Calculated properties

amorphous Co62B29C9 was studied in r²SCAN (remark: a learned potential made the glass; this method failed its lab check), where its lattice thermal conductivity κ_L at 300 K equals 0.88 W/m-K. Within r²SCAN, amorphous Fe58Nb20Cr11Sc11 (remark: a learned potential made the glass; this method failed its lab check) is found to have a lattice thermal conductivity κ_L at 300 K of 0.74 W/m-K. amorphous Mo55Ni17Ti17Co11 was studied in r²SCAN (remark: a learned potential made the glass; some cells are partly ordered; this method failed its lab check), where its lattice thermal conductivity κ_L at 300 K equals 0.79 W/m-K. Within r²SCAN, amorphous Fe51Co34Zr15 (remark: a learned potential made the glass; this method failed its lab check) is found to have a lattice thermal conductivity κ_L at 300 K of 0.82 W/m-K. Within r²SCAN, amorphous Co73Zr5B22 (remark: a learned potential made the glass; this method failed its lab check) is found to have a lattice thermal conductivity κ_L at 300 K of 0.89 W/m-K. amorphous Fe62Co7Hf7B24 was studied in r²SCAN (remark: a learned potential made the glass; this method failed its lab check), where its lattice thermal conductivity κ_L at 300 K equals 0.78 W/m-K. amorphous Co63Cr20Zr17 was studied in r²SCAN (remark: a learned potential made the glass; this method failed its lab check), where its lattice thermal conductivity κ_L at 300 K equals 0.79 W/m-K. amorphous Fe61Ti9B7P23 was studied in r²SCAN (remark: a learned potential made the glass; this method failed its lab check), where its lattice thermal conductivity κ_L at 300 K equals 0.77 W/m-K. amorphous Fe38Co27B24Sc11 was studied in r²SCAN (remark: a learned potential made the glass; this method failed its lab check), where its lattice thermal conductivity κ_L at 300 K equals 0.81 W/m-K. Within r²SCAN, amorphous Fe45Al20Co20B15 (remark: a learned potential made the glass; this method failed its lab check) is found to have a lattice thermal conductivity κ_L at 300 K of 0.86 W/m-K. Within r²SCAN, amorphous Co79Si10B11 (remark: a learned potential made the glass; this method failed its lab check) is found to have a lattice thermal conductivity κ_L at 300 K of 0.93 W/m-K. Within r²SCAN, amorphous Co71Ta18P11 (remark: a learned potential made the glass; this method failed its lab check) is found to have a lattice thermal conductivity κ_L at 300 K of 0.64 W/m-K. amorphous Fe50Ni33P17 was studied in r²SCAN (remark: a learned potential made the glass; this method failed its lab check), where its lattice thermal conductivity κ_L at 300 K equals 0.87 W/m-K. Within r²SCAN, amorphous Fe61B20P19 (remark: a learned potential made the glass; this method failed its lab check) is found to have a lattice thermal conductivity κ_L at 300 K of 0.77 W/m-K. Within r²SCAN, amorphous Fe75B18Co7 (remark: a learned potential made the glass; this method failed its lab check) is found to have a lattice thermal conductivity κ_L at 300 K of 0.97 W/m-K. Within r²SCAN, amorphous Fe48Co40P12 (remark: a learned potential made the glass; this method failed its lab check) is found to have a lattice thermal conductivity κ_L at 300 K of 0.97 W/m-K.